Simulation summary

Si3O4 (Pbam) was studied in DFT (r2SCAN), where its ΔH_f equals -2.05 eV per atom.
Within DFT (r2SCAN), V2Pt3 (Cmcm) is found to have a ΔH_f of -0.54 eV per atom.
Within DFT (r2SCAN), SnGe2SeTe2 (P-3m1) is found to have a ΔH_f of -0.11 eV per atom.
Within DFT-PBEsol, Ti3VMoC5 (Cm) is found to have a ΔH_f of -0.70 eV per atom.
MoPt2Se6 (C2/m) was studied in r²SCAN+rVV10, where its ΔH_f equals -0.40 eV per atom.
Zr5Ni2Rh (P-4m2) was studied in DFT-PBEsol, where its ΔH_f equals -0.26 eV per atom.
Y3PdNiCuAl3 (P-6) was studied in SevenNet-0 (machine-learned potential), where its ΔH_f equals -0.68 eV per atom.
Cu2CdGeTe4 (I-4) was studied in DFT (LDA) (remark: doubtful: it includes the strain energy of another functional's geometry), where its ΔH_f equals -0.10 eV per atom.
C7H5NTe5 (P-1) was studied in DFT (LDA) (remark: doubtful: it includes the strain energy of another functional's geometry), where its ΔH_f equals 0.34 eV per atom.
CaLaY2Te4 (P2/m) was studied in r²SCAN+SOC (remark: doubtful: it includes the strain energy of another functional's geometry), where its ΔH_f equals -1.69 eV per atom.
Within PET-OMat-S (machine-learned potential), Ru6Co4CuNi (P3m1) is found to have a ΔH_f of 0.11 eV per atom.
Within DFT (r2SCAN), RhPdBi (P4/nmm) is found to have a ΔH_f of -0.18 eV per atom.
Rh4BiP3S4 (P1) (ordered, space group P1, 42% unlike pairs) was studied in LAK (remark: doubtful: it includes the strain energy of another functional's geometry), where its ΔH_f equals -0.59 eV per atom.
Within hybrid DFT (HSE06), Ga3AlSbAs3 (P3m1) (remark: doubtful: it includes the strain energy of another functional's geometry) is found to have a ΔH_f of -0.42 eV per atom.
Pb3Ge2SSe4 (R3m) was studied in DFT-PBEsol, where its ΔH_f equals -0.40 eV per atom.
Within DFT (LDA), Ba2GeO4 (I4/mmm) (remark: doubtful: it includes the strain energy of another functional's geometry) is found to have a ΔH_f of -2.77 eV per atom.
Within DFT-PBEsol, Fe6InGa3Al2 (Cm) is found to have a ΔH_f of -0.07 eV per atom.
TiNb6Ge (Amm2) was studied in MACE-MPA-0 (machine-learned potential), where its ΔH_f equals -0.15 eV per atom.
FeCuGa2 (P4/mmm) was studied in SevenNet-0 (machine-learned potential), where its ΔH_f equals -0.11 eV per atom.
CaCuFeGe2 (I-4m2) was studied in DFT-PBEsol (remark: not the ground state), where its ΔH_f equals -0.35 eV per atom.
Within DFT-PBEsol, Ga6N3PAs2 (P3m1) is found to have a ΔH_f of -0.17 eV per atom.
Within hybrid DFT (HSE06), Cs2SnF4I2 (I4/mmm) is found to have a ΔH_f of -2.21 eV per atom.
In4Al2N5Sb (P3m1) was studied in vdW-DF3-opt2, where its ΔH_f equals -0.40 eV per atom.
Rh3P2 (P-4m2) was studied in MS0 (remark: doubtful: it includes the strain energy of another functional's geometry), where its ΔH_f equals -0.62 eV per atom.
CaAuZn2Ga (I4mm) was studied in hybrid DFT (HSE06), where its ΔH_f equals -0.42 eV per atom.
C14H18Cu2Cl4N2 (C2/m) was studied in r²SCAN+D3(BJ), where its ΔH_f equals -0.20 eV per atom.
Lu5Se4O (I4/mmm) was studied in WC (remark: doubtful: it includes the strain energy of another functional's geometry), where its ΔH_f equals -1.81 eV per atom.
PbCd2Se2Te (Immm) was studied in DFT-PBEsol, where its ΔH_f equals -0.39 eV per atom.
Within hybrid DFT (HSE06), YScO3 (Pmn21) is found to have a ΔH_f of -3.56 eV per atom.
Within PET-OMat-S (machine-learned potential), Pb4SnSe2Te3 (Imm2) is found to have a ΔH_f of -0.44 eV per atom.
HfTiNi2Si2 (Amm2) was studied in SCAN (remark: doubtful: it includes the strain energy of another functional's geometry), where its ΔH_f equals -0.32 eV per atom.
Within PET-MAD-S 1.6 (machine-learned potential), Rb2NaAuH6 (I4/mmm) is found to have a ΔH_f of -0.13 eV per atom.